Q: What does r2SCAN give for a (101) slab of Co4 Fe3 Si1 in I4/mmm, #139 (terminated by half a layer of Si, with Co beneath)?
A: The magnetization integrated within the sphere around each topmost Fe atom is 3.17 μB.

Task: estimate the r²SCAN+rVV10 result for a dilute Ta-for-Sn substitution in alpha-SnO.
Answer: solution energy at the solubility limit 3.93 eV, volume difference relative to the pure host -6.0 Å³ per solute atom and strongest solute–vacancy binding energy among neighboring sites 1.74 eV

Task: estimate the r²SCAN+rVV10 with HSE06 band edges result for a Br-for-Se substitution in K3 Nb1 Se4 in Pnma, #62 (Wyckoff position 8d at (0.17, 0.57, 0.95)) (remark: further charges may be stable).
Answer: number of unpaired electrons in the +1 charge state 0.00 and number of unpaired electrons in the 0 charge state 1

Task: estimate the r2SCAN result for a (110) slab of N1 Tm1 in Fm-3m, #225 (N1 Tm1-terminated, with N1 Tm1 beneath, from the bulk band edges) (remark: 4f levels left out).
Answer: IP 3.33 eV